At the DFT-r2SCAN level, Sc4Hf3O12 in P-1 shows a formation energy of -3.8 eV/atom.

According to DFT-HSE06, Ba7Nb2O12 in R32, No. 155 has a computed least direct gap of 4.59 eV.

According to DFT-r2SCAN, AsRu6Ta6Te23 in Cm, No. 8 has a volume of 28 Å³/atom.

According to r2SCAN+rVV10, BaN5W4 in P4/mmm, No. 123 has a net magnetic moment of 0.0 μB/atom.

According to DFT-r2SCAN, a (102)-oriented AlLaO6SrTi surface in P4mm, No. 99 has a surface energy of 1.5 J/m2.

According to DFT-r2SCAN, a (101)-oriented AsCaNi surface in Pnma, No. 62 (remark: on (101), with the saddle 0.09 eV below the gas) has a barrier to splitting gaseous NH3 in r2SCAN of 0.00 eV.

At the DFT-r2SCAN level, Er2RhSi3 in Fddd, No. 70 shows a formation energy of -1.0 eV/atom.

At the DFT-r2SCAN level, SeSiTi in P4/nmm, No. 129 shows a shear modulus of 45 GPa and a Young's modulus of 104 GPa.

According to r2SCAN+rVV10, Bi2Te4Y5 in R-3m, No. 166 has a shear modulus of 20 GPa and a Young's modulus of 51 GPa.

At the DFT-HSE06 level, Ba2SnTe3 in P21/c, No. 14 shows a computed band gap of 2.0 eV.

At the DFT-r2SCAN level, a (100)-oriented GeS8Sb4 surface in F-43m, No. 216 shows a surface energy of 0.1 J/m2.

According to DFT-r2SCAN, Ir5La in P6/mmm, No. 191 has a net magnetic moment of 0.0 μB/atom.

At the DFT-r2SCAN level, Al2Gd2O12Si3 in I41/acd, No. 142 shows a computed least direct gap of 4.37 eV.

At the r2SCAN+rVV10 level, a neutral In vacancy (V_In) in InNaS2 in R-3m, No. 166 (indium chemical potential at its upper limit) shows a formation energy of 5.5 eV.

At the DFT-r2SCAN level, SiTaV in P-62m, No. 189 shows a net magnetic moment of 0.4 μB/atom.

At the DFT-r2SCAN level, a (001)-oriented Al4Co3Li2 surface in I4/mmm, No. 139 shows a surface energy of 0.4 J/m2.